Simulation summary

r2SCAN+D3(BJ) run on hexagonal CaMgGe (calcium magnesium germanide) [P-62m, #189] finished: formation energy from the elements = -0.66 eV per atom
PBEsol run on tetragonal V-Zn compound V3Zn2 [I4/mmm, #139] finished: electronic DOS in a window of about ±0.2 eV centered on the Fermi energy = 0.739 states/eV per atom
HSE06 run on orthorhombic Ga2 P1 Sb1 [Pmc21, #26], in the Ga2AsP lattice finished: Debye temperature (elastic) = 338.3 K
r²SCAN run on Au3In4Sn [P4mm] finished: formation energy from the elements = -0.06 eV per atom
HSE06 run on trigonal C1 Lu2 N2 O2 [P-3m1, #164] finished: theoretical bandgap energy = 5.20 eV
HLE16 run on tetragonal Ag1 Au1 Ba2 F2 Te2 [P-4m2, #115] finished: average electron effective mass = 0.45 m_e
r²SCAN run on cubic Y-Au-Zn compound YAuZn4 [F-43m, #216], in the YRhZn4 lattice finished: avg. NN distance r_NN = 2.686 angstrom, mean bond length between the Au site and its 16 nearest neighbours = 3.012 angstrom
LDA run on indium monofluoride, atomically thin sheet finished: theoretical bandgap energy = 1.67 eV
r²SCAN run on Na2TeCl4Br2 [I4/mmm] (remark: doubtful) finished: direction-averaged hole mass m_h (harmonic mean) = 1.569 m_e
PET-OMAD-S (machine-learned potential) run on ScAuGa [Imm2] finished: Debye temperature (elastic) = 301.3 K
optB88-vdW run on rhombohedral B1 Ga1 N2 [R3m, #160] finished: average electron effective mass = 0.45 m_e
PBEsol run on trigonal As5 In6 Sb1 [P3m1, #156] finished: bulk modulus K = 53 GPa